Formula & Symmetry & System & Method & Strain perpendicular to the (0001) plane [%] \\
\hline
PbNb$_2$O$_6$ & #146 & +1% biaxial strain in the (0001) plane & GGA-PBEsol & -0.093 \\
Sr$_2$TlAsI$_2$ & #187 & +0.75% biaxial strain in the (0001) plane & GGA-PBE & -0.428 \\
ordered Pd$_2$Ge$_{0.5}$Si$_{0.5}$ & #174 & -1.5% biaxial strain in the (0001) plane & GGA-PBEsol & 2.613 \\
Cd$_5$SSe$_2$Te$_2$ & #160 & -4.5% biaxial strain in the (0001) plane & GGA-PBE & 3.802 \\
Ga$_3$AlN$_3$Sb & #156 & +1% biaxial strain in the (0001) plane & rev-vdW-DF2 & -0.284 \\
NbSbBr & #187 & -1% biaxial strain in the (0001) plane & rev-vdW-DF2 & 0.678 \\
AgSbSeTe & #156 & -2% biaxial strain in the (0001) plane & GGA-PBE & 2.070 \\
CdI2-type HfS$_2$ & - & -1% biaxial strain in the (0001) plane & PBE+D3(BJ) & 0.378 \\
InSc3O6 & R3 & -1% biaxial strain in the (0001) plane & GGA-PBE & 0.934 \\
TaWS$_2$Se$_2$ & #156 & -1.2% biaxial strain in the (0001) plane & r2SCAN+D3(BJ) & 0.391 \\
β-TiBr$_3$ & - & +2.4% biaxial strain in the (0001) plane & PBE+D3(BJ) & -0.288 \\
KScO2 & R-3m & +0.8% biaxial strain in the (0001) plane & GGA-PBE & -0.307 \\
WMoS$_2$Se$_2$ & #187 & -1.5% biaxial strain in the (0001) plane & PBE+D3(BJ) & 0.544 \\
TiCoGe & P-62m & +1.6% biaxial strain in the (0001) plane & GGA-PBEsol & -1.962 \\
ordered Ge$_{0.125}$Si$_{0.875}$ & #160 & +1% biaxial strain in the (0001) plane & LDA & -0.453 \\
Hf$_2$Ti$_2$CrC$_5$ & #166 & -2% biaxial strain in the (0001) plane & GGA-PBEsol & 1.269 \\
RuCo2PtSi8 & R3m & -2% biaxial strain in the (0001) plane & GGA-PBE & 2.958 \\
rhombohedral LaGaO$_3$ & #167 & -0.75% biaxial strain in the (0001) plane & GGA-PBEsol & 0.528 \\
CdZn$_2$S$_3$ & #146 & +1% biaxial strain in the (0001) plane & GGA-PBE & -0.671 \\
CdGeO$_3$ & #167 & +1% biaxial strain in the (0001) plane & GGA-PBEsol & -0.677 \\
SnAl2GeO6 & R3 & +1.2% biaxial strain in the (0001) plane & GGA-PBEsol & -0.669 \\
rhombohedral Ba$_2$BiTaO$_6$ & - & -1.6% biaxial strain in the (0001) plane & GGA-PBEsol & 1.847 \\
Sc6FeSb2 & P-62m & -1% biaxial strain in the (0001) plane & GGA-PBEsol & 0.931 \\
NbMoSSe3 & P3m1 & +1% biaxial strain in the (0001) plane & rev-vdW-DF2 & -0.425 \\